First-principles data

Task: estimate the GGA-PBEsol result for Mo/Rh(111) (single Mo adatom, 0.25 ML N) (remark: not checked against measurements; the search for paths was incomplete; the added element's arrangement is assumed).
Answer: lowest hopping diffusion barrier 1.062 eV